Simulation summary

We ran r²SCAN+D3(BJ) on a neutral Al-on-Au antisite (12-fold site) in Au4Ag3Al (P4/mmm) (32-atom cell, from the pure elements) (remark: doubtful: it includes the strain energy of another functional's geometry) and found that its E_form is 0.0 eV. We ran HSEsol on CeCuOTe (P4/nmm, #129) and found that its total magnetic moment per atom is 0.2 μB per atom. We ran PBEsol on LiMg2ScTe4 (Fmm2, #42) (remark: doubtful: a label or description may not fit the structure that was computed) and found that its length of lattice vector a is 9.084 Å and its cell parameter along the b axis is 9.087 Å. When a neutral indium-on-aluminum antisite (site 1 of 2) in In4GaAl3Sb8 (Fmm2, #42) (pure-element reservoirs, 32-atom supercell) is calculated with r²SCAN+D3(BJ) (remark: doubtful: it includes the strain energy of another functional's geometry), the E_form is 0.0 eV. We ran HISS on neutral fluorine at an interstitial site in Co2As2O7 (P1, #1) (calculated in a cell of 33 atoms) (remark: not the ground state; doubtful) and found that its computed widest gap in the density of states around EF is 1.675 eV. We ran HSE06 on a neutral arsenic-on-nitrogen antisite (site 2 of 3) in In6N5As (Cm, #8) (calculated in a cell of 36 atoms) and found that its computed E_gap (HOMO-LUMO) is 0.028 eV. We ran LDA (VWN) on KNaMnH6 (F-43m, #216) and found that its electron band mass is 2.23 m_e. We ran LDA on a neutral selenium-on-tellurium antisite in Cd3ZnSe3Te (R3m, #160) (pure-element reservoirs, 32-atom supercell) (remark: doubtful: it includes the strain energy of another functional's geometry) and found that its E_form is -0.4 eV.